Computed values

## rhombohedral Ag4In [R-3m, no. 166], (10-11) face, 7.7 Å film
DFT-r2SCAN results
work function Φ: 4.03 eV

## tetragonal CsCo2P2 [I4/mmm, no. 139], (101) face, 14.1 Å film
DFT-PBEsol results
work function Φ: 3.95 eV

## Ag5Al3 [R3m], (11-20) surface, 5.8 Å film
DFT-r2SCAN results
work function Φ: 4.11 eV

## trigonal ScRu3Sn2 [P-3m1, no. 164], (10-10) face, 7.8 Å film
DFT-PBEsol results
work function Φ: 4.09 eV

## tetragonal TiGa2 [I41/amd, no. 141], (001) face, 6.0 Å film
DFT-r2SCAN results
work function Φ: 4.24 eV

## rhombohedral ordered Hf0.5Ti0.5N [R-3m, no. 166], (11-20) face, 4.6 Å film
DFT-PBEsol results
work function Φ: 3.43 eV

## monoclinic Ni3Si4 [C2/m, no. 12], (010) face, 3.6 Å film
AM05 results
work function Φ: 4.64 eV

## rhombohedral LaNiSi2 [R-3m, no. 166], (11-20) face, 5.9 Å film
DFT-PBEsol results
work function Φ: 3.68 eV

## monoclinic HfSbSe4 [C2/m, no. 12], freestanding sheet, 2 layers
r2SCAN+D3(BJ) results
remark: doubtful
work function Φ: 5.76 eV

## tetragonal FeCo2Ni [P4mm, no. 99], (110) face, 5.2 Å film
DFT-r2SCAN results
work function Φ: 4.59 eV

## Sc5Bi4Se, (001)-oriented slab, about 15 Å thick (on the ordered crystal's own axes), with In for the outermost Bi
DFT (LDA) results
work function Φ: 4.53 eV

## NbIr, (101)-oriented slab, about 9 Å thick
DFT-PBEsol results
work function Φ: 4.70 eV

## HfSn2PtSe8, antimony dopant on a tin site (site 2 of 2) in a sheet, 1 in 6
DFT-PBEsol results
work function Φ: 5.30 eV

## tetragonal ScTiPd2 [P4/mmm, no. 123], (110) face, 6.7 Å film
DFT-r2SCAN results
work function Φ: 3.77 eV

## α′-Ag3In, (111) face, 7.2 Å film
DFT-PBEsol results
work function Φ: 4.55 eV

## rhombohedral Fe3Pt [R-3m, no. 166], (0001) face, 3.4 Å film
DFT-r2SCAN results
work function Φ: 4.14 eV

## orthorhombic GaO [Imm2, no. 44], (110) face, 8.6 Å film
DFT-PBEsol results
work function Φ: 5.11 eV

## rhombohedral MgCu5 [R32, no. 155], (10-10) face, 5.2 Å film
BEEF-vdW results
work function Φ: 4.25 eV

## delafossite YCuO2 [R-3m], (10-10) surface, 7.1 Å film
DFT-r2SCAN results
work function Φ: 4.54 eV

## monoclinic Sr2Pd2Bi3 [C2/m, no. 12], (100) face, 10.6 Å film
r2SCAN+SOC results
work function Φ: 3.09 eV

## orthorhombic NbMo4 [Fmmm, no. 69], (010) face, 4.5 Å film
N12 results
work function Φ: 4.17 eV

## NbMoS3Se [Pm], sheet, 2 layers
HSE06+D3(BJ) results
remark: doubtful
work function Φ: 6.08 eV

## tetragonal Ti2WRu [P4/mmm, no. 123], (110) face, 8.7 Å film
DFT-PBEsol results
work function Φ: 4.59 eV

## orthorhombic Ni2AuZn [Pmmn, no. 59], (100) face, 8.5 Å film
DFT-r2SCAN results
remark: doubtful: the cells may differ in a second way, such as a distortion that only some of them made, so their differences needn't come from the stated change
work function Φ: 4.98 eV

## Sc2Zn2Al [P4/mbm], (100) surface, 10.1 Å film
DFT-r2SCAN results
work function Φ: 3.35 eV

## tetragonal NbNiSi [P4/nmm, no. 129], (100) face, 7.1 Å film
DFT-HSE06 results
work function Φ: 4.31 eV

## cubic CaIrP [P213, no. 198], (001) face, 12.3 Å film
DFT-PBEsol results
work function Φ: 3.93 eV

## Ca2PdAu, (010)-oriented slab, about 9 Å thick (on the ordered crystal's own axes), with Pt for the outermost Au
DFT (LDA) results
work function Φ: 2.92 eV

## Fe4PtNi, (110) film, about 8 Å thick (on the ordered crystal's own axes), with Co for the outermost Fe
DFT-PBEsol results
work function Φ: 5.07 eV

## FePdNi4 [C2/m], (100) surface, 7.5 Å film
DFT-PBEsol results
work function Φ: 4.57 eV

## tetragonal MgZr2Sn [I4/mmm, no. 139], (100) face, 4.3 Å film
DFT-PBEsol results
work function Φ: 3.73 eV

## cubic W4AlSe8 [F-43m, no. 216], (001) face, 15.2 Å film
MGGAC results
work function Φ: 4.84 eV